Q: What does r2SCAN meta-GGA give for CaZnF4 in Cmc21?
A: The m$_{e}$* is 0.59 m_e.

Task: estimate the r2SCAN+rVV10 result for La2WTe6O18 in P3c1.
Answer: elastic stiffness constant C$_{11}$ 142 GPa, elastic stiffness constant C$_{12}$ 42.7 GPa, elastic stiffness constant C$_{13}$ 21.8 GPa, elastic stiffness constant C$_{33}$ 93.1 GPa, elastic stiffness constant C$_{44}$ 18.2 GPa and elastic stiffness constant C$_{14}$ 2.4 GPa